First-principles data

With r2SCAN+U, we obtain for a random substitutional alloy of Ni0.917Ca0.083Nb2O6 (Pbcn) an enthalpy of mixing of 5.8 meV/atom, an interaction parameter Ω of 0.679 eV per shared site, a total spin moment per atom of 0.20 μB per atom, a crystal density of 5.52 g/cm³ and a (V − V_Vegard)/V_Vegard of 0.2 %.